Computed values

Cu₂Ni [Fm3̄m], substitutional Mn impurity at the Ni site, on 1 of 8 sublattice sites / DFT-r2SCAN (remark: doubtful: the moment doesn't fit the electron count, so bands are partly filled on this k-mesh) / net μ_spin per cell: 3.959 Bohr magnetons / maximum local spin moment: 3.886 Bohr magnetons
Pt₄S₃Se₅ [P3m1] / PBE+D3(BJ) / unit cell dimension a: 3.700 angstrom / c-axis length: 18.95 angstrom
FeTlCs₂F₆ [Fm3̄m] / r²SCAN+rVV10 / maximum local spin moment: 4.240 Bohr magnetons
TiSiO₄ (titanium orthosilicate) [Cmmm] / rigid-ion Morse (force field) / bulk modulus B0: 268 GPa